Computed values

Q: What does optB86b-vdW give for the (010) surface of SnGe2SeTe2 (space group Cm) (6.3 Å film) (remark: doubtful: it includes the strain energy of another functional's geometry)?
A: The γ_surf is 0.5 J/m2.

Task: estimate the N12 result for a Ba2SrB2O6(100) slab (space group C2/m, no. 12) (t_film = 8.5 Å).
Answer: γ_surf 0.7 J/m2